GGA-PBEsol run on Ag2CdSnS2Se2 (Fmm2, #42) finished: E_f = -0.32 eV atom⁻¹
revTPSS run on Li3AgTe (P63/m) (remark: doubtful: it includes the strain energy of another functional's geometry) finished: E_f = -0.46 eV atom⁻¹
MACE-MPA-0 (machine-learned potential) run on InGa4As2P3 (R3m, #160) finished: E_f = -0.34 eV atom⁻¹
HSE06 hybrid DFT run on InBiS2 (C2/m) finished: E_f = -0.46 eV atom⁻¹
DFT-LDA run on Zr2AuGa (I4/mmm, #139) finished: E_f = -0.61 eV atom⁻¹
DFT-LDA run on Ti4CN3 (Pmmm) finished: E_f = -1.86 eV atom⁻¹
DFT-LDA run on AlGa3P2Sb2 (Pm) finished: E_f = -0.26 eV atom⁻¹
DFT-LDA run on NaGaH4 (Cmcm) finished: E_f = -0.22 eV atom⁻¹